Crystal & Space group & System & Theory & Theoretical VBM–CBM gap [eV] \\
\hline
COTe & No. 160 & - & HSE06+D3(BJ) & 3.61 \\
SnGeSeTe & R3m & -1% biaxial strain in the (10-10) plane & hybrid DFT (HSE06) & 0.48 \\
Zr$_4$BN$_3$ & No. 221 & at 4 gigapascals & hybrid DFT (HSE06) & 0.00 \\
C$_3$H$_6$Se & No. 14 & - & DD-r²SCANH & 5.78 \\
CaCu2O3 & Pmmn & +3% uniaxial strain along [100] & HISS & 0.00 \\
CaGeC2O6 & R-3 & on the lattice of CaSnC2O6 & PBE0-1/3 & 6.46 \\
iodine trifluoride (IF$_3$) & No. 2 & - & HSE06+D3 & 3.25 \\
PdS$_2$Cl$_6$ & No. 2 & - & N12 & 1.42 \\